Task: estimate the DFT (r2SCAN) result for LaPtSb [F-43m].
Answer: volume 27 Å³ per atom